Calculated properties

Formula & Space group & Case & Functional & Remark & Result \\
\hline
a 4-atom Mg cluster on bare θ-TaN(0001), ending in Ta & - & lowest heaped or upright form & PBEsol & the heaped form may be barely stable, or a saddle & shortest Mg-Mg distance in the cluster 3.00 Å; d$_{min}$(Ta_surf) 2.89 Å; Bader charge transfer from the cluster to the support (positive when the cluster loses electrons) 2.44 e; Σm_Hirshfeld over the cluster atoms (spin only) 0.5 μ_B; adhesion energy relative to the free cluster frozen in its supported geometry (positive = bound) 6.12 eV \\
bare RuAl(110) & - & ordered monolayer of the carboxylic acid C9H18O2 (R-COOH → RCOO* + ½ H2, R = octyl), 3.99 molecules per nm², 1 per cell & rev-vdW-DF2 & this kind of calculation missed its lab check; r2SCAN+rVV10's magnetism here may be an artefact; such changes were mostly too negative & overlayer-induced change in work function ΔW -1.45 eV \\
surface reaction MoF$_{6}$(a) → MoF$_{5}$(a) + F(a) on the Si termination of Mo$_{3}$Si(110) in the presence of 8.9 preadsorbed Si atoms per nm² & - & 1.35 nm² of surface per periodic cell & harmonic transition-state theory on rev-vdW-DF2 & this method missed its lab check on clean surfaces' barriers; may be too fast, as any rise to the separated fragments isn't counted; further bonds break past the saddle & decadic logarithm of the forward rate coefficient in s⁻¹ at 200 °C 9.3; decadic logarithm of the forward rate coefficient in s⁻¹ at 300 °C 9.8; decadic logarithm of the forward rate coefficient in s⁻¹ at 400 °C 10.1; log10 of the fraction of gas-phase collisions with the surface that lead to reaction at 300 °C 0.0 \\
SiO$_{2}$/Si$_{0.5}$Ge$_{0.5}$(001) system with the in-plane lattice parameter fixed to that of Si & - & O atom (bonded to 2 Si at 1.61 to 1.67 Å with an angle of 131°; 3.1 Å from the defect's centre; 1.5 Å into the amorphous SiO2 from the interface) at a Si dangling bond (backed by two Si and one Ge, a centre of the Pb family) (charge -1; 0.7 Å into the Si0.5Ge0.5 from the interface) in a stack & PBEsol ΔSCF on HSE06 geometries & atoms' shifts narrowly missed their lab check; one small model of the interface; the alloy is an ordered stand-in & ΔE$_{B}$(O 1s) referenced to the average line position inside the a-SiO$_{2}$ layer without the defect -1.41 eV; initial-state component of the O 1s binding-energy shift, referenced to the average peak position inside the pristine a-SiO$_{2}$ -0.52 eV; screening contribution to the O 1s binding-energy shift with respect to the average inside the a-SiO$_{2}$ without the defect -0.89 eV \\
bare Mo(110) surface & - & band of the C-H stretch of CH bonded to two C and Ru (5 modes per cell) at the reacting site after the step RuCp2 → Ru(C5H5)* + C5H5*, cell covering 1.1 square nanometres & r²SCAN+rVV10 & such values missed their lab check in r2SCAN+rVV10; the product may have lower forms & mean harmonic wavenumber weighted by IR intensity 3235 cm^-1; anharmonic wavenumber estimated from a Morse potential 3110 cm^-1; harmonic wavenumber after deuteration (H → D) 2407 cm^-1 \\
amorphous In-Ga oxide (In:Ga = 1:2) & - & O atom (bonded to 3 In and 1 Ga; 3.84 Å from the defect) at interstitial H (charge -1; as a hydroxyl; nearest metals Ga at 2.4 Å, In at 2.7 Å, Ga at 2.8 Å, Ga at 3.1 Å and Ga at 3.2 Å) & HSE06 on r²SCAN geometries & such values missed their lab check; a learned potential made the glass; metals trap two of the electrons, and in HSE06 such forms are almost never as stable as charge +1; includes a lasting rearrangement of the glass & ¹⁷O quadrupole coupling constant (C_Q) 3.42 MHz \\
monoclinic Ga$_{2}$O$_{3}$ & - & $\mathrm{Sr_{Ga}}$ center, q = -1 defect at the Ga(oct) position & r2SCAN & - & on-site force constant of Sr along the softest direction 11.0 eV/Å²; Sr self-force constant in the principal direction of intermediate stiffness 16.3 eV/Å²; Sr self-force constant along the stiffest principal axis 19.0 eV/Å² \\
short-circuited W(110)/Hf$_{0.5}$Zr$_{0.5}$O$_{2}$(001)/W(110) capacitor with a polar Pca2_1 film & - & film 8 cation planes thick, ordered alloying, bcc W at the film's in-plane lattice constant, sharp monodomain, cubic fluorite reference for P, P oriented bottom to top, one O interstitial between cation planes 3 and 4 (bottom-up count), one per 79 Å², neutral supercell, planes counted from the interface at the tail of the polarization & r²SCAN+rVV10 & not checked against measurements & local cation–anion polar displacement normal to the interface at cation plane 2 0.29 Å; local cation–anion polar displacement normal to the interface at cation plane 3 0.27 Å; local cation–anion polar displacement normal to the interface at cation plane 4 0.30 Å; local cation–anion polar displacement normal to the interface at cation plane 5 0.31 Å; local cation–anion polar displacement normal to the interface at cation plane 6 0.31 Å; local cation–anion polar displacement normal to the interface at cation plane 7 0.32 Å \\
GaP & - & $\mathrm{Ti_{Ga}}$ center, charge -1, spin 1, about Td symmetry, nucleus: Ti with 4 P at 2.45 Å, part of the defect and with the most spin & PBEsol on HSE06 geometries & transition-metal guests' couplings missed their lab check; much of the isotropic part may be the PAW potential's error; the orbital term is left out, and may be large & ⁴⁷Ti isotropic hyperfine coupling constant 13.4 MHz \\
oxygen vacancy with incorporated hydrogen near the interface between amorphous Al$_{2}$O$_{3}$ and the amorphous SiO$_{2}$ beneath it & - & at a depth of 1.2 Å in amorphous Al$_{2}$O$_{3}$ from interface 2 & r2SCAN & one site in one model; a metastable level in HSE06; the passivant doesn't stay bonded at the defect; includes a wider rearrangement of the stack; the same calculation in HSE06 missed its lab check & E(+2/+1) − E$_{V}$, with E$_{V}$ of amorphous Al$_{2}$O$_{3}$ 0.64 eV \\
Ge solute at the (20$\bar{2}$1)[1$\bar{2}$10] symmetrical tilt grain boundary in hcp Ru & - & solute on the Ru site 2.2 Å away from the interface plane, boundary area of 0.72 nm² per solute atom & r2SCAN & this method missed its lab check & solute segregation energy, referenced to a substitutional site in bulk Ru (negative values favour segregation) -0.26 eV \\
amorphous indium gallium zinc oxide with an atomic ratio of In:Ga:Zn = 1:3:2 & - & O atom (bonded to 2 Ga and 2 Zn; to 1 Ga and 2 Zn without the defect; 2.85 Å from the defect) at an O vacancy holding one H (charge -1; as H on metal; the missing O was bonded to 2 Ga and 2 Zn; nearest metals Ga at 1.8 Å, Zn at 2.2 Å, Ga at 2.4 Å, Zn at 3.3 Å and Ga at 3.6 Å) & HSE06 on r²SCAN geometries & such values missed their lab check; a learned potential made the glass; metals trap two of the electrons, and in HSE06 such forms are almost never as stable as charge +1 & ¹⁷O quadrupole coupling constant (C_Q) 1.25 MHz \\
gas-phase ligand-exchange reaction WBr5 + BCl3 → WBr4Cl + BBrCl2 & - & - & transition-state theory with Eckart tunneling on PW6B95-D3(BJ)//ωB97X-D3(BJ) & not checked against measurements; strong spin-orbit coupling is left out & log₁₀ of the second-order rate constant (cm³ molecule⁻¹ s⁻¹) in the infinite-pressure limit at 100 °C -17.6; log₁₀ of the second-order rate constant (cm³ molecule⁻¹ s⁻¹) in the infinite-pressure limit at 200 °C -17.2; log₁₀ of the second-order rate constant (cm³ molecule⁻¹ s⁻¹) in the infinite-pressure limit at 300 °C -16.9; log₁₀ of the second-order rate constant (cm³ molecule⁻¹ s⁻¹) in the infinite-pressure limit at 400 °C -16.7 \\
rutile O$_{2}$Sn & - & $\mathrm{Co_{Sn}}$ center, charge 0, spin 1/2, about D2h symmetry, nucleus: O with 1 Co at 1.93 Å and 2 Sn at 2.08 to 2.09 Å, 1.93 Å from the atom with the most spin, mean of 4 alike & HSE06 & - & principal component of A(¹⁷O) with the smallest absolute value -4.15 MHz; oxygen-17 hyperfine interaction tensor eigenvalue with the middle absolute value -12.8 MHz; ¹⁷O A-tensor eigenvalue of largest magnitude 17.7 MHz; A$_{iso}$^core(¹⁷O) -4.99 MHz \\
freestanding (100)-oriented cubic fluorite CeO$_{2}$ (Fm-3m) film 6 cation layers thick & - & with 3 adsorbed HF per face in a 29 Å² surface unit cell & r²SCAN+rVV10 & not checked against measurements; some molecules are loosely bound and turn easily; sensitive to the arrangement of H; the k-mesh can miss a band edge & average ionization potential of the two surfaces 7.73 eV; E$_{vac}$ − E$_{CBM}$ averaged over both faces 5.66 eV; calculated bandgap energy (counting any surface states) 2.07 eV \\
cation-codoped polar orthorhombic Hf$_{0.5}$Zr$_{0.5}$O$_{2}$ containing La (6.25% of cation sites) and Ta (6.25% of cation sites) & - & (001) film, 0% biaxial strain, Hf$_{14}$Zr$_{14}$La$_{2}$Ta$_{2}$O$_{64}$ SQS cell, homogeneous polarization switching via the tetragonal phase & HSE06 on r²SCAN+rVV10 geometries & - & calculated bandgap energy (at the transition state) 5.48 eV \\
OsSi & No. 221 & freestanding 1.03-nm-thick (100)-oriented thin film, 7 atomic layers, symmetric Si termination & PBEsol + non-self-consistent spin-orbit coupling on rescaled r²SCAN geometries & functionals differ widely on its moments & g(E$_{F}$), electronic density of states per atom at the Fermi level 0.694 states/(eV atom) \\
AlRh & No. 221 & vacancy-mediated migration of Sb, initial configuration Sb on Rh site plus V(Rh), ground-state pair has Sb shifted to the Al site & RPBE on r²SCAN geometries & not checked against measurements; an upper bound; activation energies built on it missed their lab check & activation energy for migration in three dimensions 2.93 eV; energy of the highest solute–vacancy exchange transition state above the lowest-energy solute–vacancy pair 0.57 eV \\
N$_{2}$TaTi & No. 141 & oxygen trapped by the nitrogen vacancy & RPBE on rescaled r²SCAN geometries & not checked against measurements; the real crystal is probably full of vacancies, unlike this ideal one & base-10 logarithm of the number of vacancies per host atom needed to bind half of the oxygen atoms at 100 °C -59.0; base-10 logarithm of the number of vacancies per host atom needed to bind half of the oxygen atoms at 400 °C -33.1; base-10 logarithm of the number of vacancies per host atom needed to bind half of the oxygen atoms at 800 °C -21.1 \\
BP & F-43m & cleavage on the (111) plane, cut between atomic planes 1.96 Å apart, with B outermost on one side and P on the other & r2SCAN & - & energy per unit area to pull the two half-crystals rigidly apart by 1.05 Å 3.431 J m⁻²; energy per unit area to pull the two half-crystals rigidly apart by 1.4 Å 4.379 J m⁻²; energy per unit area to pull the two half-crystals rigidly apart by 1.9 Å 5.126 J m⁻²; energy per unit area to pull the two half-crystals rigidly apart by 2.6 Å 5.545 J m⁻²; energy per unit area to pull the two half-crystals rigidly apart by 3.6 Å 5.655 J m⁻² \\
amorphous indium-gallium oxide (2:1 In:Ga) & - & O atom (bonded to 3 In at 2.07 to 2.13 Å), quenched structure 7, no defects & HSE06 on r²SCAN geometries & such values missed their lab check; a learned potential made the glass & ¹⁷O quadrupole coupling constant (C_Q) 4.62 MHz \\
MgZnO$_{2}$ (Pmc2₁) containing 6.6×10²⁰ cm⁻³ Si dopants on Zn sites (Si occupancy of 3.12% of the Zn sites) & - & ordered alloy phase, periodic dopants in the neutral charge state, undoped r2SCAN lattice vectors, spin-orbit effects omitted & r2SCAN & not checked against measurements & n/N$_{D}$ 2 \\
HfF4(-111) & - & reaction Hf* + 4 F* + 3 SiH4(g) → Hf vacancy + HfH3F(g) + 3 SiH3F(g) at a top Hf atom (originally bonded to 6 F), 1.78 nm² cell & ωB97M-V//r²SCAN+rVV10 & r2SCAN+rVV10 missed its lab check on which materials etch & overall ΔE per removed atom 6.18 eV \\
Ge & - & $\mathrm{Si_{Ge}}$–$\mathrm{In_{Ge}}$ complex, at the measured lattice, charge -1, C3v symmetry, local vibrational mode: the highest of 2, 2-fold degenerate & r2SCAN & - & Δω$_{harm}$ (²⁸Si→³⁰Si at defect Si) -10.3 cm^-1 \\